Computed values

| Compound | Symmetry | System | Method | Wavenumber of the lowest-lying optical phonon at the Brillouin zone centre (negative if imaginary) [cm⁻¹] |
|---|---|---|---|---|
| Sr3N2 | No. 12 | - | PET-MAD-S 1.6 (machine-learned potential) | 49.95 |
| IrNi2InB | No. 123 | - | PET-OMat-S (machine-learned potential) | 71.30 |
| Sr2Au4ZnAgAl4 | No. 12 | - | PET-MAD-S 1.6 (machine-learned potential) | 38.87 |
| Na2TiTeO6 | No. 146 | -2.4% biaxial strain in the (0001) plane | MACE-MPA-0 (machine-learned potential) | 143.9 |
| Sr2K2NiO2S2 | No. 139 | on the lattice of Sr2K2NiO2Se2 | DFT-PBEsol | 51.99 |
| half-Heusler HfPtGe | F-43m | +3.6% uniaxial strain along [001], other dimensions held | DFT (LDA) | 156.8 |
| InGeSbTe3 | No. 156 | - | DFT-PBEsol | 49.59 |
| MgLa2Y | No. 99 | -0.8% biaxial strain in the (001) plane | DFT-HSE06 | 64.88 |
| AlB2-type VB2 | P6/mmm | +3% uniaxial strain along [0001] | DFT-r2SCAN | 458.4 |
| Ta3Cu | P4/mmm | - | DFT-PBEsol | 111.1 |
| AuInSn2 | P4mm | - | DFT-PBEsol | 27.95 |
| ZrTiSe2Te2 | P3m1 | +0.5% uniaxial strain along [11-20] | r2SCAN+D3(BJ) | 24.30 |